DFT results

p(2×2)-O/Ir(111) (0.25 ML, fcc hollow), O atom (bonded to 3 Ir of the surface) of reacted O3 (split into O2 (on Ir) and O (on Ir)), adsorbate coverage of 0.98 per nm² / r²SCAN+rVV10 (remark: other products may be lower) / distance from O to the nearest surface Ir atom: 2.01 Å / longest adsorbate–surface O–Ir bond: 2.05 Å / height along the surface normal, measured from the adsorbate-free slab's topmost heavy atom: 0.1 Å